Calculated properties

crystal & space group & case & method & remark & activation enthalpy of diffusion perpendicular to c, ΔH_f + ΔH_m, at stoichiometry and 300 °C [eV] & Q∥c (formation plus migration), stoichiometric crystal at 300 °C [eV] \\
\hline
WSi2 & I4/mmm & Si on W's site paired with one W vacancy & DFT-PBEsol & the same calculation in r2SCAN missed its lab check on diffusion in compounds; a lower path may exist; may not be converged with the cell's size & 10.12 & 12.26 \\